Calculated properties

## Be2 Hg1 Te6 Zn3 (Cm, #8), neutral V_Te defect (site 1 of 6), 36-atom supercell, referenced to the pure elements
r2SCAN results
defect formation energy: 3.42 eV

## Ag1 O5 Se2 (P-1, #2), neutral Cu_i defect, 32-atom supercell, referenced to the pure elements
rVV10 results
remark: doubtful: a label or description may not fit the structure that was computed
defect formation energy: -0.35 eV

## Ag9In2Bi (P4/mmm), neutral Ag vacancy (site 1 of 4), 24-atom cell, from the pure elements
PBEsol results
defect formation energy: 0.56 eV

## Mo2 Ta2 W3 (C2/m, #12), neutral Ta_W defect (14-fold site), 28-atom supercell, referenced to the pure elements
r2SCAN+SOC results
defect formation energy: -0.18 eV

## In1 N8 Sc4 Y3 (P-4m2, #115), neutral V_N defect (site 4 of 4), 32-atom supercell, referenced to the pure elements
vdW-DF-C09 results
remark: doubtful: it includes the strain energy of another functional's geometry
defect formation energy: 3.41 eV

## Ca1 Hg2 (P6/mmm, #191), neutral V_Hg defect, 36-site supercell, μ_Hg at the Hg-rich limit
TM results
remark: doubtful: it includes the strain energy of another functional's geometry
defect formation energy: 1.25 eV

## Ga2 In2 S3 Se3 (C2, #5), neutral V_Se defect (site 1 of 2), 30-atom supercell, referenced to the pure elements
r2SCAN results
defect formation energy: 2.54 eV

## Ca1 H6 Lu1 Na1 (P-6, #174), neutral O_i defect, 54-atom supercell, referenced to the pure elements
PBEsol results
defect formation energy: -3.60 eV

## Ca2 O3 V1 (C2/m, #12), neutral v_Ca defect, 48-atom supercell, referenced to the pure elements
optB88-vdW results
remark: doubtful: it includes the strain energy of another functional's geometry
defect formation energy: 2.83 eV

## N1 Nb1 (P-62m, #189), neutral N_i defect, 36-site supercell, μ_N at the N-rich limit
r2SCAN results
defect formation energy: 0.96 eV

## Se1 Si3 Te3 Y8 (R-3m, #166), neutral H_i defect, 30-atom supercell, referenced to the pure elements
r2SCAN+D3(BJ) results
defect formation energy: -0.63 eV

## Br3 Mo1 (Pmmn, #59), neutral V_Br defect (site 3 of 4), 32-site supercell, μ_Br at the Br-rich limit
HSE06 results
remark: doubtful: it includes the strain energy of another functional's geometry
defect formation energy: 3.04 eV